Simulation summary

Crystal; System; Method; Remark; Δ_rE for separately adsorbed species [eV]
the reaction CH3CH2OH* → CH2CH2OH* + H* on Ir(111) precovered with 7.8 CO per nm²; 1.03 nm² cell; r2SCAN+rVV10//rev-vdW-DF2; "not checked against measurements; the layer rearranges into a higher form than its reference, and a lower one may exist"; 0.22
N₂H₄(ad) → 2 NH₂(ad) on Rh(211) (NH precoverage: 9.4 nm⁻²); 1.07 nm² cell; optB88-vdW//rev-vdW-DF2; not checked against measurements; -1.36
Al(CH₃CH(CH₂)CH₃)(EtCp)* → Al(EtCp)* + CH₃CH(CH₂)CH₃* at the Al/Ru-terminated RuAl(110) surface; -; r2SCAN+rVV10//rev-vdW-DF2; "this method puts whole depositions too far uphill; an adsorbate's ring lies on the surface, and has nearly left its metal; the slab's lower magnetic state isn't used"; -0.23
AlHI* → AlH* + I* on the Al-terminated D0₂₃ ZrAl₃(110) surface; -; r2SCAN+rVV10//rev-vdW-DF2; this method puts whole depositions too far uphill; -0.18